Simulation summary

Q: What does HSE06 give for MgB7(110) surface (Imma, no. 74) (terminated by Mg over 2 B, from the bulk band edges)?
A: The electron affinity (EA) is 3.07 eV.

Task: estimate the HSE06 result for AgKF4(112) surface (I4/mcm, no. 140) (terminated by F over 2 F, from the bulk band edges).
Answer: electron affinity (EA) 6.07 eV